r²SCAN+U and HSE06 run on FeVF6 [R-3] finished: electronic contribution to the dielectric constant = 2.68, ε0 − ε∞ = 4.82, refractive index = 1.64, refractive index anisotropy (Δn) = 0.024, below-bandgap Fresnel reflectance = 0.058, electronic contribution to the polarizability = 8.57 Å³ per formula unit